* InAsO3 in No. 160: r2SCAN meta-GGA hole mass (harmonic mean over directions) 2.191 m_e